{"formula": "(2×2)-O_fcc/Ir(111) at θ_O = 0.25", "case": "Ir atom (bonded to 5 C, and to O and 3 Ir of the surface) of intact adsorbed (1,3-cyclohexadiene)(methylcyclopentadienyl)iridium, coverage 0.98 per nm²", "xc": "r2SCAN on r2SCAN+rVV10 geometries", "remark": "partly dissociated, with a bond stretched by over 18%; a bond of the surface opens", "Bader charge of Ir (ground state) [e]": 0.55, "Bader charge of Ir (with the core hole, counting its charge) [e]": 0.37, "adsorbate's gain of Bader electrons with the core hole (which overstates the charge transfer)": 1.00}
{"formula": "Ti3SiC2 (titanium silicon carbide)", "sg": "P63/mmc", "case": "Ir at the Ti position (Ir_Ti), the lowest of the inequivalent sites", "xc": "DFT (r2SCAN)", "Bader charge of Ir [e]": -0.44, "magnetic moment of Ir [μB]": 0, "relaxation volume [Å³]": -3.3, "shortest Ir-C distance [Å]": 2.18, "shortest Ir-Si distance [Å]": 2.53}
{"formula": "Ir_i in amorphous Zr2Al2O7", "case": "charge -1, mean over cells' lowest sites", "xc": "DFT (r2SCAN)", "remark": "a learned potential made the glass", "Bader charge of Ir [e]": -0.47, "net spin moment [μB]": 0.0}